Task: estimate the r2SCAN result for Sr6Mn2TiGe3O18 in P4mm.
Answer: formation enthalpy -2.67 eV/atom